First-principles data

crystal	space group	system	functional	remark	result
tetragonal TiNb2CN2	I4/mmm, No. 139	-	r²SCAN+SOC	doubtful: it includes the strain energy of another functional's geometry	enthalpy of formation -1.2 eV/atom
D022 niobium trialuminide	-	Cu on the Al site (Cu_Al) (site 2 of 2), 1 in 27	HSE	-	substitution energy 0.9 eV
trigonal RaGaAs	P3m1, No. 156	-	PET-MAD-S 1.6 (machine-learned potential)	-	lowest optical phonon frequency at Γ (imaginary shown as negative) 78.80 1/cm
Li2BaGeO4	I-42m	-	SevenNet-0 (machine-learned potential)	-	bulk modulus B0 72 GPa
tetragonal MoPtPdNi(110) slab	P4mm, No. 99	5.7 Å film	HISS+SOC	-	average DOS within approximately ±0.2 eV of the Fermi level 0.503 states/eV per atom
triclinic MgCd3Hg3S7	P1, No. 1	Al on the Cd site (Al_Cd) (site 1 of 3), 1 in 6	GGA-PBEsol	-	substitution energy -0.5 eV
rhombohedral MnPt3O8	R-3m, No. 166	-	rVV10	not the ground state	average electron effective mass 1.20 m0
triclinic ordered Ga0.375Al0.625P0.5As0.5	P1, No. 1	Sn on the Ga site (Sn_Ga) (site 3 of 3), 1 in 6	mBJ	-	theoretical largest eigenvalue gap in the neighborhood of the Fermi level 1.745 eV; theoretical HOMO-LUMO energy gap ΔEHL 0.000 eV
orthorhombic Co3NiSiGe	Pmn2_1, No. 31	-	r²SCAN+rVV10	-	average DOS within approximately ±0.4 eV of the Fermi level 0.512 states/eV per atom; spin polarization near the Fermi level -26.02 %; maximum site-projected spin moment 1.149 μB
monoclinic ordered Sn0.375Ge0.4375Si0.1875	Pm, No. 6	neutral vacant Ge site (Va_Ge) (site 2 of 7), 32-atom cell, from the pure elements	GGA-PBEsol	doubtful	defect formation energy 1.5 eV
orthorhombic Nb14RuPt	Cmmm, No. 65	neutral vacant Nb site (Va_Nb) (site 4 of 6), 32-atom cell	GGA-PBEsol	-	average DOS within approximately ±0.4 eV of the Fermi level 1.007 states/eV per atom
trigonal CdHg2Zn3Te6	P31m, No. 157	-	HSE	-	enthalpy of formation -0.5 eV/atom
monoclinic ordered Al0.375In0.625P	C2/m, No. 12	-	MS1	doubtful: it includes the strain energy of another functional's geometry	formation energy referenced to the P63/mmc phases of AlP and InP 53.02 meV atom⁻¹
cubic Rb2NaRuF6	Fm-3m, No. 225	-	LDA	-	average DOS within approximately ±0.4 eV of the Fermi level 0.484 states/eV per atom; spin polarization near the Fermi level -71.37 %; maximum site-projected spin moment 0.772 μB
monoclinic BaIrRhGa5	C2/m, No. 12	-	r²SCAN	-	mass density 8.033 g cm⁻³; mean NN distance 2.566 angstrom; lattice parameter a 11.53 angstrom; unit-cell edge length b 7.128 angstrom; unit-cell edge length c 8.449 angstrom; angle β between the conventional lattice vectors a and c 111.5 degrees
tetragonal PdIn2	I4/mcm, No. 140	-	LDA	-	average DOS within approximately ±0.4 eV of the Fermi level 0.386 states/eV per atom
orthorhombic ordered Cd0.8Zn0.2S	Imm2, No. 44	-	PET-OMAD-S (machine-learned potential)	without LO-TO splitting	maximum zone-center phonon frequency (no LO-TO splitting) 307 1/cm
monoclinic In3SnBi	P2_1/m, No. 11	-	SevenNet-l3i5 (machine-learned potential)	-	bulk modulus B0 32 GPa
tetragonal Ti3Ru2(110) slab	P4/mmm, No. 123	8.6 Å film	vdW-DF2	-	theoretical VBM–CBM gap 0.0 eV
tetragonal UIr2Si2	I4/mmm, No. 139	Sr on the U site (Sr_U), 1 in 6	GGA-PBEsol	-	average DOS within approximately ±0.4 eV of the Fermi level 1.248 states/eV per atom; spin polarization near the Fermi level 10.68 %; total spin magnetic moment of the cell 2.34 μB; maximum site-projected spin moment 1.719 μB
tetragonal RbCl2(100) slab	I4/mmm, No. 139	11.2 Å film	GGA-PBEsol	-	surface energy 0.3 J/m^2
rutile molybdenum(IV) oxide	P4_2/mnm, No. 136	-	GGA-PBEsol	-	average DOS within approximately ±0.2 eV of the Fermi level 0.539 states/eV per atom; spin polarization near the Fermi level 36.53 %
trigonal TiPt3Si6	P3m1, No. 156	neutral vacant Si site (Va_Si) (site 5 of 6), 30-atom cell, from the pure elements	MS1	doubtful: it includes the strain energy of another functional's geometry	defect formation energy 1.2 eV
monoclinic HgZn5S3Se3	Pm, No. 6	neutral vacant Se site (Va_Se) (site 2 of 3), 24-atom cell, from the pure elements	LDA	doubtful: it includes the strain energy of another functional's geometry	defect formation energy 4.1 eV